First-principles data

half-Heusler BiPdHo, at 600 K by r²SCAN → cubic-to-harmonic force ratio in percent at classical thermal displacements 24, percentage contribution of four-phonon processes to the scattering of heat-carrying phonons 13, percentage contribution of tunneling to thermal conductivity 2
TiHfN₂ (P4/mmm) by PBEsol+SOC → plasma frequency ωp 7.9 eV, rms Fermi velocity 0.80 ×10⁶ m/s, N(EF) for both spins 0.40 per eV per atom, Eliashberg coupling constant λ 0.85, transport EPC parameter 1.16, phonon energy at 50% of the integrated transport EPC strength λtr 22 meV
Tl₂GeO₃ (Cmc2₁), at 300 K by r2SCAN+rVV10 → κ_lat 1.2 W/m-K, isotopically pure lattice thermal conductivity 1.2 W/m-K, lattice thermal conductivity κL for 100 nm grains 0.93 W/m-K, phonon thermal diffusivity 0.60 mm²/s, heat capacity at constant volume (Cv) 1.93 MJ/(m³ K), heat-capacity-weighted phonon–phonon linewidth in per cent of frequency 5.6
Ba2CuF6 (I4/mmm) by r²SCAN (remark: without LO-TO splitting) → highest optical phonon frequency at Γ 550 cm-1
AuPO₄ (gold(III) phosphate) (C2/c), at 600 K by r²SCAN → median speed of heat-carrying phonons along the highest-κ direction 2.3 km/s, median lifetime of phonons carrying heat along the best-conducting direction 13 ps
MgBa₂Sb₂ (Ibam), at 600 K by r2SCAN+rVV10 → κ_lat 0.76 W/m-K, isotopically pure lattice thermal conductivity 0.76 W/m-K, lattice thermal conductivity κL for 100 nm grains 0.64 W/m-K, phonon thermal diffusivity 0.69 mm²/s, heat capacity at constant volume (Cv) 1.10 MJ/(m³ K), heat-capacity-weighted phonon–phonon linewidth in per cent of frequency 4.2
CsP₇ (Pbcm) by r2SCAN and r2SCAN+rVV10 → highest infrared-active longitudinal optical mode frequency 487 cm-1
Ni₂TiMgSb₂ (I4̄2d), electrons as charge carriers by r2SCAN+SOC (remark: The undoped crystal's own electrons and holes change the coefficient by 10 μV/K or more up to 10¹⁹ per cm³ at 600 K and up to 10²⁰ at 900 K, and the second set's often at heavier doping and lower temperature too. Those values, of which some even have their sign reversed, hang on the gap, and on giving electrons and holes the same relaxation time. HSE06 gives these bands a gap of 0.54 eV) → thermopower S with 1e+18 carriers/cm³ at 900 K 73 uV/K, thermopower S with 1e+19 carriers/cm³ at 900 K -14 uV/K, thermopower S with 1e+20 carriers/cm³ at 900 K -300 uV/K, thermopower S with 1e+21 carriers/cm³ at 900 K -169 uV/K
Ag2HgGeSe2S2 (C2) by r2SCAN+rVV10 and r2SCAN → stiffness coefficient c11 49.1 GPa, stiffness coefficient c12 31.3 GPa, stiffness coefficient c13 30.2 GPa, stiffness coefficient c22 51.7 GPa, stiffness coefficient c23 39.7 GPa, stiffness coefficient c33 70.6 GPa
La₄N₂Se₃ (C2/c) by r2SCAN+rVV10 → root-mean-square displacement of La along one axis at 298 K 0.083 Å, root-mean-square displacement of N along one axis at 298 K 0.089 Å, root-mean-square displacement of Se along one axis at 298 K 0.097 Å
K₂CuF₄ (potassium tetrafluorocuprate(II)) (Cmce) by r²SCAN → root-mean-square displacement of K along one axis at 298 K 0.133 Å, root-mean-square displacement of Cu along one axis at 298 K 0.095 Å, root-mean-square displacement of F along one axis at 298 K 0.141 Å
Nb₆Mn₃O₁₁ (P3̄m1), at 300 K by r2SCAN+U → median mean free path of heat-carrying phonons 100 nm, median group velocity vg of the heat carriers 3.5 km/s, τ_median of heat-conducting phonons 25 ps
PtS (P42/m), electrons by HSE06+SOC → thermopower S with 1e+18 carriers/cm³ at 300 K -472 uV/K, thermopower S with 1e+19 carriers/cm³ at 300 K -275 uV/K, thermopower S with 1e+20 carriers/cm³ at 300 K -100 uV/K, thermopower S with 1e+21 carriers/cm³ at 300 K -44 uV/K
TmPb₂SbO₆ (R3̄), mobile holes (h⁺) by r2SCAN+SOC → thermopower S with 1e+18 carriers/cm³ at 900 K 782 uV/K, thermopower S with 1e+19 carriers/cm³ at 900 K 584 uV/K, thermopower S with 1e+20 carriers/cm³ at 900 K 387 uV/K, thermopower S with 1e+21 carriers/cm³ at 900 K 196 uV/K
InY₃O₆ (Cmc2₁), at 600 K by r²SCAN → κ_lat 2.0 W/m-K, isotopically pure lattice thermal conductivity 2.0 W/m-K, lattice thermal conductivity κL for 100 nm grains 1.8 W/m-K, phonon thermal diffusivity 0.69 mm²/s, heat capacity at constant volume (Cv) 2.84 MJ/(m³ K), heat-capacity-weighted phonon–phonon linewidth in per cent of frequency 4.8
MgZn3S4 (P-43m) by HSE06 → clamped-ion dielectric permittivity ε(∞) 4.76, refractive index n 2.18, n_max − n_min 0.000, reflectance R (hν < Eg) 0.138, electronic polarisability 21.6 Å³ per formula unit